{"compound": "GaTe (gallium telluride)", "system": "2D form", "method": "revPBE+D3(BJ)", "EA [eV]": 3.74}
{"compound": "Au", "space_group": "Fm-3m", "system": "neutral Au vacancy, 27-atom cell", "method": "GGA-PBEsol", "average outward displacement of the defect's nearest neighbors [Å]": -0.050, "maximum host-atom displacement [Å]": 0.050}